First-principles data

[r2SCAN] B6C in R-3m, at 300 K: lattice thermal conductivity = 130 W/(m K), isotopically pure lattice thermal conductivity = 150 W/(m K), lattice thermal conductivity in 100 nm grains = 41 W/(m K), lattice thermal diffusivity = 57 mm²/s, isochoric heat capacity = 2.32 MJ/(m³ K), heat capacity weighted anharmonic linewidth percent of frequency = 0.17
[r2SCAN+U+rVV10] K2Mn3Cl8 in C2/m, at 300 K: lattice thermal conductivity = 1.3 W/(m K), isotopically pure lattice thermal conductivity = 1.3 W/(m K), lattice thermal conductivity in 100 nm grains = 1.0 W/(m K), lattice thermal diffusivity = 0.86 mm²/s, isochoric heat capacity = 1.47 MJ/(m³ K), heat capacity weighted anharmonic linewidth percent of frequency = 5.6
[r2SCAN] BaPt4As6 in C2/c, at 600 K: lattice thermal conductivity = 4.4 W/(m K), isotopically pure lattice thermal conductivity = 4.4 W/(m K), lattice thermal conductivity in 100 nm grains = 2.8 W/(m K), lattice thermal diffusivity = 2.2 mm²/s, isochoric heat capacity = 2.03 MJ/(m³ K), heat capacity weighted anharmonic linewidth percent of frequency = 1.0
[r2SCAN+rVV10] RbSm2CuSe4 in Cmcm, at 300 K: lattice thermal conductivity (a) = 2.9 W/(m K), lattice thermal conductivity (b) = 1.6 W/(m K), lattice thermal conductivity (c) = 1.6 W/(m K)
[r2SCAN] yttrium monoaluminate in Pnma, at 300 K: lattice thermal conductivity = 11 W/(m K), isotopically pure lattice thermal conductivity = 11 W/(m K), lattice thermal conductivity in 100 nm grains = 6.5 W/(m K), lattice thermal diffusivity = 3.9 mm²/s, isochoric heat capacity = 2.94 MJ/(m³ K), heat capacity weighted anharmonic linewidth percent of frequency = 1.5; vs lab value: thermal conductivity = 11 W/(m K) (orthorhombic, single crystal, 300 K, undoped)
[r2SCAN+rVV10] Rb2Ge2S5 in C2/c, at 300 K: lattice thermal conductivity = 0.39 W/(m K), isotopically pure lattice thermal conductivity = 0.39 W/(m K), lattice thermal conductivity in 100 nm grains = 0.35 W/(m K), lattice thermal diffusivity = 0.30 mm²/s, isochoric heat capacity = 1.32 MJ/(m³ K), heat capacity weighted anharmonic linewidth percent of frequency = 3.8
[r2SCAN] PdV2O6 in C2/c, at 300 K: lattice thermal conductivity (a) = 4.6 W/(m K), lattice thermal conductivity (b) = 2.8 W/(m K), lattice thermal conductivity (c) = 4.3 W/(m K)
[r2SCAN] alpha-YSF in P4/nmm, at 300 K: lattice thermal conductivity (a) = 5.9 W/(m K), lattice thermal conductivity (b) = 5.9 W/(m K), lattice thermal conductivity (c) = 4.5 W/(m K)
[r2SCAN+rVV10] Se2S in C2, at 600 K: lattice thermal conductivity = 0.89 W/(m K), isotopically pure lattice thermal conductivity = 0.89 W/(m K), lattice thermal conductivity in 100 nm grains = 0.80 W/(m K), lattice thermal diffusivity = 0.57 mm²/s, isochoric heat capacity = 1.56 MJ/(m³ K), heat capacity weighted anharmonic linewidth percent of frequency = 7.8
[r2SCAN] Na6WO6 in R-3, at 600 K: lattice thermal conductivity = 1.9 W/(m K), isotopically pure lattice thermal conductivity = 1.9 W/(m K), lattice thermal conductivity in 100 nm grains = 1.7 W/(m K), lattice thermal diffusivity = 0.63 mm²/s, isochoric heat capacity = 3.06 MJ/(m³ K), heat capacity weighted anharmonic linewidth percent of frequency = 6.6
[r2SCAN] BaSnTeO6 in P312, at 300 K: lattice thermal conductivity (a) = 8.0 W/(m K), lattice thermal conductivity (b) = 8.0 W/(m K), lattice thermal conductivity (c) = 4.0 W/(m K)
[r2SCAN] SrGeIrO6 in P-31c, at 300 K: lattice thermal conductivity (a) = 8.4 W/(m K), lattice thermal conductivity (b) = 8.4 W/(m K), lattice thermal conductivity (c) = 3.9 W/(m K)